Computed values

At the DFT-HSE06 level, Mg on In's site next to Zr on In's site in bixbyite In2O3 [Ia-3] (charge +1, spin 1/2, on the In site with 6 O at a mean 2.18 Å and the In site with 6 O at a mean 2.19 Å, about C1 symmetry, nucleus: O with 4 In at 2.13 to 2.32 Å, 2.66 Å from the atom with the most spin) shows a p-orbital spin population in the atom's PAW sphere of 0.105 electrons.